According to r²SCAN+rVV10 with HSE06 band edges, orthorhombic SrY2O4(100) grown on hexagonal CdS(10-10) has a valence band offset Ev(SrY2O4) − Ev(CdS) of 0.301 eV and a conduction band offset Ec(SrY2O4) − Ec(CdS) of 3.41 eV.

According to r²SCAN+rVV10, orthorhombic FeAl3Si2(100) on a trigonal ThCu2P2(10-11) substrate has a shortest film–substrate distance of 2.41 angstrom and an interfacial dipole shift of 0.882 eV.

According to r²SCAN, Zr2PbC MAX phase has a crystal density of 8.93 g/cm³, a decomposition energy ΔEd (compound minus competing phases) of -37 meV per atom, a cohesive energy of 6.25 eV per atom and a DOS(EF) of 0.41 per eV per atom. Experimentally, Zr2PbC (P63/mmc) has a density of 9.2 g/cm³ (M2AX (211 MAX phase), theoretical density from lattice parameters).

According to r²SCAN+rVV10, cubic Ag(111) on a cubic HoNiSb(110) substrate, coincidence cell 2 (remark: this method failed a lab check: work of separation) has a work of separation W_sep of 1.83 J/m^2.

At the r²SCAN+rVV10 level, P4/mmm CoPt(001) on Cmcm SnSe(010) (remark: this method failed a lab check: work of separation) shows a work of separation W_sep of 1.71 J/m^2.

At the HSE06+SOC level, GaN/In0.0625Al0.1875Ga0.75N on GaN(10−10) shows a conduction band offset Ec(In0.0625Al0.1875Ga0.75N) − Ec(GaN) of 0.0288 eV, a calculated band gap of GaN of 3.22 eV and a calculated band gap of In0.0625Al0.1875Ga0.75N of 3.31 eV.

At the r²SCAN+rVV10 with HSE06 band edges level, cubic LaNi2(110) on top of rhombohedral InSe(0001), coincidence cell 2 (remark: this method failed a lab check: a barrier's change between two metals on one substrate) shows an n-type barrier height of 0.362 eV and a p-type barrier height of 0.762 eV.

At the r²SCAN+rVV10 with HSE06 band edges level, orthorhombic PtSi(011) on top of orthorhombic TaVO5(100) (remark: this method failed a lab check: a barrier's change between two metals on one substrate) shows an n-type barrier height of 0.0102 eV and a p-type barrier height of 3.49 eV.